DFT results

Q: What does r2SCAN give for SnHgCu2Se3S (No. 8)?
A: The magnitude of the Hg quadrupole coupling constant is 17.5 MHz and the highest zero-field quadrupole resonance frequency of the Hg nuclei is 8.78 MHz.

Q: What does r2SCAN give for OsHfAs (No. 189)?
A: The magnitude of the Os quadrupole coupling constant is 50.1 MHz and the highest zero-field quadrupole resonance frequency of the Os nuclei is 27.4 MHz.